crystal & symmetry & case & theory & DOS within ~0.4 eV of E$_{F}$ [states/eV per atom] \\
\hline
Ag & Im-3m & - & PBEsol+D3 & 0.270 \\
Ag3Sn & Imm2 & - & LAK & 0.263 \\
MoWGe$_{4}$ & Cmme, orthorhombic & 2:2 superlattice & GGA-PBEsol & 0.271 \\
Mo$_{2}$RhCo & P4/mmm, tetragonal & - & BEEF-vdW & 0.822 \\
YCu2Ni2In & Imm2 & 1 + 1 superlattice & SCAN & 0.598 \\
Al$_{2}$PSb & R$\bar{3}$m, rhombohedral & - & rMS-RPBEl & 0.348 \\
NbS$_{2}$ & P6$_{3}$mc, hexagonal & - & DFT-LDA & 0.531 \\
Ni$_{2}$In$_{3}$ & P$\bar{3}$m1, trigonal & - & HISS & 0.239 \\